Computed values

With r²SCAN, we obtain for a (11-20)-oriented surface of LiMoC2 (space group R-3m, No. 166) (thickness t = 7.7 Å) a work function of 4.80 eV.